Calculated properties

* single Pt atom adsorbed on Ta(100): RPBE (remark: the same calculation in r2SCAN+rVV10 missed its lab check on metal adatoms) adsorption energy relative to the free atom (negative = bound) -6.831 eV
* single W adatom on the Cu(111) surface whose outermost layer is one-quarter Sb: RPBE (remark: the same calculation in r2SCAN+rVV10 missed its lab check on metal adatoms; the adatom is metastable, as it's lower once it enters or rearranges the surface; functionals disagree on its spin; the added element's arrangement is assumed) adsorption energy relative to the free atom (negative = bound) -3.104 eV
* single N atom adsorbed on Ag(100): r²SCAN+rVV10 (remark: not checked against measurements) adsorption energy relative to the free atom (negative = bound) -2.531 eV